At the r²SCAN level, CuGa2AsTe2 (space group F222, orthorhombic) shows a VRH shear modulus G of 33.03 GPa, an isotropic Young's modulus in the Voigt–Reuss–Hill (VRH) scheme of 83.53 GPa, a Hill-averaged Poisson ratio of 0.265, a vL (polycrystal) of 4.243 km/s, an aggregate shear-wave velocity VS of 2.401 km/s and a Debye temperature (elastic) of 269.2 K.
At the MACE-MPA-0 (machine-learned potential) level, Mg2Cd2S3Te (space group R3m) shows a VRH shear modulus G of 14.99 GPa, an isotropic Young's modulus in the Voigt–Reuss–Hill (VRH) scheme of 40.54 GPa, a C11 of 69.53 GPa, a C12 of 34.26 GPa, a C13 of 30.95 GPa and a C33 of 80.25 GPa.
At the r²SCAN level, SrCaWO5 (space group P1, triclinic) shows a VRH shear modulus G of 24.65 GPa, an isotropic Young's modulus in the Voigt–Reuss–Hill (VRH) scheme of 65.95 GPa, a Ca2WO5–Sr2WO5 mixing energy (C2 endmembers as reference) of 10.49 meV per atom, a Hill-averaged Poisson ratio of 0.337, a vL (polycrystal) of 4.477 km/s and an aggregate shear-wave velocity VS of 2.218 km/s.
At the PET-OMAD-S (machine-learned potential) level, Ta5Rh (space group P4/mmm, tetragonal) shows a VRH shear modulus G of 50.16 GPa, an isotropic Young's modulus in the Voigt–Reuss–Hill (VRH) scheme of 138.8 GPa, a C11 of 245.7 GPa, a C12 of 195.4 GPa, a C13 of 162.0 GPa and a C33 of 261.4 GPa.
At the PET-OMat-S (machine-learned potential) level, Sc2Fe2CSn2 (space group C2/m, monoclinic) shows a VRH shear modulus G of 41.35 GPa, an isotropic Young's modulus in the Voigt–Reuss–Hill (VRH) scheme of 107.7 GPa, a Hill-averaged Poisson ratio of 0.302, a vL (polycrystal) of 4.794 km/s, an aggregate shear-wave velocity VS of 2.553 km/s and a Debye temperature (elastic) of 331.1 K.
According to MACE-MPA-0 (machine-learned potential), MnFe3PtNi3 (space group Imm2, orthorhombic) has a VRH shear modulus G of 83.90 GPa, an isotropic Young's modulus in the Voigt–Reuss–Hill (VRH) scheme of 216.3 GPa, a Hill-averaged Poisson ratio of 0.289, a vL (polycrystal) of 5.299 km/s, an aggregate shear-wave velocity VS of 2.887 km/s and a Debye temperature (elastic) of 416.0 K.
According to SevenNet-l3i5 (machine-learned potential), Ba6NiCu (space group P-31c) has a VRH shear modulus G of 10.03 GPa, an isotropic Young's modulus in the Voigt–Reuss–Hill (VRH) scheme of 26.78 GPa, a C11 of 39.28 GPa, a C12 of 18.12 GPa, a C13 of 21.50 GPa and a C33 of 44.07 GPa.
According to r²SCAN, MgHgPb2S2Se2 (space group P2/m) has a VRH shear modulus G of 22.64 GPa, an isotropic Young's modulus in the Voigt–Reuss–Hill (VRH) scheme of 59.58 GPa, a Γ-point frequency of the computational cell's topmost phonon branch of 212.5 cm^-1, a Hill-averaged Poisson ratio of 0.316, a vL (polycrystal) of 3.404 km/s and an aggregate shear-wave velocity VS of 1.766 km/s.
At the r²SCAN+D3(BJ) level, La2GeBr2 (space group C2/m, monoclinic) shows a VRH shear modulus G of 15.26 GPa, an isotropic Young's modulus in the Voigt–Reuss–Hill (VRH) scheme of 38.18 GPa and a Hill-averaged Poisson ratio of 0.251.
At the SevenNet-l3i5 (machine-learned potential) level, MoCr3Rh4 (space group I4/mmm, tetragonal) (remark: not the ground state) shows a VRH shear modulus G of 88.85 GPa, an isotropic Young's modulus in the Voigt–Reuss–Hill (VRH) scheme of 236.7 GPa, a C11 of 293.0 GPa, a C12 of 202.7 GPa, a C13 of 191.8 GPa and a C33 of 366.7 GPa.
At the PET-OMat-S (machine-learned potential) level, VNi5 (space group Cmmm) shows a VRH shear modulus G of 94.78 GPa, an isotropic Young's modulus in the Voigt–Reuss–Hill (VRH) scheme of 245.7 GPa, a Hill-averaged Poisson ratio of 0.296, a vL (polycrystal) of 6.152 km/s, an aggregate shear-wave velocity VS of 3.310 km/s and a Debye temperature (elastic) of 494.4 K.
According to SevenNet-0 (machine-learned potential), La5NO2Se4 (space group C2/m) has a VRH shear modulus G of 30.43 GPa, an isotropic Young's modulus in the Voigt–Reuss–Hill (VRH) scheme of 78.81 GPa, a Γ-point frequency of the computational cell's topmost phonon branch of 458.9 cm^-1, a Hill-averaged Poisson ratio of 0.295, a vL (polycrystal) of 4.144 km/s and an aggregate shear-wave velocity VS of 2.234 km/s.
According to GGA-PBEsol, tetragonal perovskite CsSrCl3 has a VRH shear modulus G of 9.64 GPa, an isotropic Young's modulus in the Voigt–Reuss–Hill (VRH) scheme of 25.36 GPa, a C11 of 29.21 GPa, a C12 of 18.54 GPa, a C13 of 14.53 GPa and a C33 of 58.26 GPa.
At the MACE-MPA-0 (machine-learned potential) level, ordered Hf0.5Zr0.5Ga (space group I4_1md, tetragonal) shows a VRH shear modulus G of 62.87 GPa, an isotropic Young's modulus in the Voigt–Reuss–Hill (VRH) scheme of 157.7 GPa, a C11 of 163.6 GPa, a C12 of 90.83 GPa, a C13 of 58.64 GPa and a C33 of 221.6 GPa.
At the r²SCAN level, MnCo3Ni4Al8 (space group I4/mmm, tetragonal) (remark: doubtful) shows a VRH shear modulus G of 90.22 GPa, an isotropic Young's modulus in the Voigt–Reuss–Hill (VRH) scheme of 229.1 GPa, a Γ-point frequency of the computational cell's topmost phonon branch of 400.5 cm^-1, a MnNiAl2–CoNiAl2 mixing energy (P4/mmm endmembers as reference) of 29.10 meV per atom, a Hill-averaged Poisson ratio of 0.270 and a vL (polycrystal) of 6.948 km/s.
According to PET-OMAD-S (machine-learned potential), BaYAg2 (space group P4/mmm, tetragonal) has a VRH shear modulus G of 17.48 GPa, an isotropic Young's modulus in the Voigt–Reuss–Hill (VRH) scheme of 45.90 GPa, a C11 of 60.21 GPa, a C12 of 31.53 GPa, a C13 of 28.82 GPa and a C33 of 70.02 GPa.
According to PET-OMat-S (machine-learned potential), MgRuIrSn (space group F-43m, cubic) has a VRH shear modulus G of 88.89 GPa, an isotropic Young's modulus in the Voigt–Reuss–Hill (VRH) scheme of 227.2 GPa, a C11 of 269.7 GPa, a C12 of 121.4 GPa, a C44 of 100.3 GPa and a Hill-averaged Poisson ratio of 0.278.
At the MACE-MPA-0 (machine-learned potential) level, Hf3Zn2Pb (space group P4/mmm) (remark: doubtful: it relaxed to a cell whose proportions differ from the given one's by over 8%) shows a VRH shear modulus G of 28.57 GPa, an isotropic Young's modulus in the Voigt–Reuss–Hill (VRH) scheme of 78.31 GPa, a C11 of 121.8 GPa, a C12 of 83.72 GPa, a C13 of 91.96 GPa and a C33 of 132.5 GPa.
At the GGA-PBEsol level, Cs2PtSSe (space group Imm2, orthorhombic) shows a VRH shear modulus G of 14.99 GPa, an isotropic Young's modulus in the Voigt–Reuss–Hill (VRH) scheme of 39.08 GPa and a Hill-averaged Poisson ratio of 0.304.
At the PET-OMat-S (machine-learned potential) level, Zr12AlIn5N6 (space group P-62m, hexagonal) shows a VRH shear modulus G of 67.30 GPa, an isotropic Young's modulus in the Voigt–Reuss–Hill (VRH) scheme of 171.0 GPa, a Γ-point frequency of the computational cell's topmost phonon branch of 499.1 cm^-1, a Zr2InN–Zr2AlN mixing energy (P63/mmc endmembers as reference) of 5.017 meV per atom, a Hill-averaged Poisson ratio of 0.270 and a vL (polycrystal) of 5.513 km/s.
At the MACE-MPA-0 (machine-learned potential) level, Pt6Cu5Al (space group Cmmm, orthorhombic) shows a VRH shear modulus G of 65.54 GPa, an isotropic Young's modulus in the Voigt–Reuss–Hill (VRH) scheme of 175.1 GPa, a Hill-averaged Poisson ratio of 0.336, a vL (polycrystal) of 4.198 km/s, an aggregate shear-wave velocity VS of 2.086 km/s and a Debye temperature (elastic) of 289.7 K.
According to PET-MAD-S 1.6+D3(BJ) (machine-learned potential), Te2As2Se (space group R-3m, rhombohedral) has a VRH shear modulus G of 18.75 GPa, an isotropic Young's modulus in the Voigt–Reuss–Hill (VRH) scheme of 46.84 GPa, a C11 of 75.12 GPa, a C12 of 22.21 GPa, a C13 of 16.64 GPa and a C33 of 37.01 GPa.
According to PET-OMat-S+D3(BJ) (machine-learned potential), AgHg2BSe4 (space group I-4) has a VRH shear modulus G of 16.10 GPa, an isotropic Young's modulus in the Voigt–Reuss–Hill (VRH) scheme of 44.25 GPa, a C11 of 73.67 GPa, a C12 of 51.23 GPa, a C13 of 51.02 GPa and a C33 of 73.48 GPa.
According to GGA-PBEsol, Zr2SiGeO8 (space group I-4m2, tetragonal) has a VRH shear modulus G of 92.11 GPa, an isotropic Young's modulus in the Voigt–Reuss–Hill (VRH) scheme of 241.4 GPa, a C11 of 377.1 GPa, a C12 of 76.11 GPa, a C13 of 145.6 GPa and a C33 of 447.0 GPa.